We ran r²SCAN+U on tavorite lithium nickel fluorosulfate and found that its effective mass of holes at 18° to the bc-plane normal is 4.4 m0, its hole effective mass mh* at 14° from [010] is 7.7 m0 and its valence-band hole effective mass at an angle of 18° to c is 13 m0.

We ran r²SCAN+rVV10 on Rb₂PtI₄Br₂ in #139 and found that its effective hole mass parallel to the ab plane is 0.53 m0 and its hole effective mass along c is 32 m0.

We ran r²SCAN+rVV10 on C₂₁H₁₅ClO₂S in #2 and found that its valence-band hole effective mass at an angle of 14° to c is 2.0 m0, its effective mass of holes at 13° to the bc-plane normal is 3.1 m0 and its effective mass of holes at 10° to the ac-plane normal is 10 m0.

We ran r²SCAN+rVV10 on C₁₅H₁₈F₂O₄ in #4 and found that its valence-band hole effective mass at an angle of 7° to c is 4.7 m0, its hole mass along the b-axis is 12 m0 and its effective mass of holes at 7° to the bc-plane normal is 14 m0.

We ran r2SCAN meta-GGA on Eu2BN2Br in R-3m and found that its effective hole mass parallel to the ab plane is 17 m0 and its hole effective mass along c is 28 m0.

We ran r²SCAN+rVV10 on ZnInAlTe4 in I-4 and found that its effective hole mass parallel to the ab plane is 0.54 m0 and its hole effective mass along c is 0.62 m0.

When copper silver selenide in #63 is calculated with r2SCAN meta-GGA, the hole effective mass along the a axis is 0.17 m0, the hole mass along the b-axis is 0.79 m0 and the hole effective mass along c is 3.1 m0.

When CaMnInCl5 in C2/c is calculated with r²SCAN+U+rVV10, the effective mass of holes at an angle of 8° to [101] is 1.3 m0, the hole mass along the b-axis is 2.2 m0 and the effective mass of holes at an angle of 2° to [101̄] is 8.0 m0.

We ran r2SCAN meta-GGA on Sr3Cu2Fe2O5Se2 in I4/mmm and found that its effective hole mass parallel to the ab plane is 0.70 m0.

We ran r²SCAN+U+rVV10 on Rb₂VI₂Cl₄ in #139 and found that its effective hole mass parallel to the ab plane is 2.4 m0 and its hole effective mass along c is 0.86 m0.

We ran r²SCAN+U on Sr₂FeO₃Cl in #129 and found that its effective hole mass parallel to the ab plane is 0.83 m0.

When Co₂Mn₃Cr(PO₄)₆ in #1 is calculated with r²SCAN+U, the effective mass of holes at 11° to the ac-plane normal is 1.7 m0, the effective mass of holes at an angle of 15° to [111̄] is 6.4 m0 and the effective mass of holes at an angle of 22° to [101] is 16 m0.